Calculated properties

* tetragonal ordered W$_{0.5}$Mo$_{0.5}$O$_{3}$ [P4/mmm, #123], at 16 GPa: r²SCAN atomic volume 13 A^3/atom